compound & space group & theory & surface-to-bulk band gap ratio (semilocal DFT) [%] \\
\hline
Zn5BeGa2Al10O24 & C2 & derived from a search for surface states (r2SCAN) & 86 \\
Ga2Ge2O7 & P2/m & derived from a search for surface states (r2SCAN) & 80 \\